Calculated properties

Cu substituting for Si in 4H-SiC (Wyckoff 2b site, 4-fold coordinated by C, mean neighbour distance 1.89 Å) was studied in DFT (r2SCAN), where its closest copper–carbon distance, charge state -3 equals 2.03 Å and its Δr(Cu) from the lattice site, q = -3 equals 0.00 Å.